Compound, System, Functional, Remark, Fermi level above the amorphous In₂O₃ VBM at which charge states +4 and +2 have equal formation energy [eV]
an O vacancy with added 2 H near the interface of amorphous HfO2 on amorphous In2O3, 1.3 Å into the amorphous In2O3 from interface 1, TASK, one site in one model; the glass itself may hold the carrier; the passivant doesn't stay bonded at the defect; a nearby site is lower; a lower state of another sort isn't counted; the same calculation in HSE06 missed its lab check, 1.80